Computed values

crystal; symmetry; system; theory; remark; result
ZnO; F-43m; Co substituting for Zn, 1 in 16; SCAN+rVV10; doubtful: it includes the strain energy of another functional's geometry; substitution energy 0.9 eV
rhombohedral SnCuAu4Mg2; R-3m; -; AM05; -; density of states within about 0.4 eV of the Fermi level 0.281 states/eV per atom